Simulation summary

PBE+D3(BJ) run on Sc2Sb2SeTe5 [Pm, #6] finished: theoretical density = 6.004 g/cc, mean nearest-neighbour distance = 2.854 Å, a-axis length = 7.126 Å, length of lattice vector b = 4.117 Å, c-axis length = 10.18 Å, conventional-cell β = 103.3 deg
PBEsol run on Sn2GeTe3 [P-3m1, #164], biaxially strained by +2% in the (11-20) plane finished: (11-20) out-of-plane strain = -1.315 %
PBE run on In2Ba [P4/nmm, #129] (remark: doubtful: it includes the strain energy of another functional's geometry) finished: enthalpy of formation = -0.45 eV atom⁻¹
LDA run on V2Ti3S2Se8 [P3m1, #156], keeping the Zr3V2S2Se8 lattice finished: net magnetic moment μ = 0.14 μB per atom